LDA gives Ta2Mo3Co3 in Amm2 (at 6 GPa) a density of states within about 0.2 eV of the Fermi level of 1.235 states/eV per atom.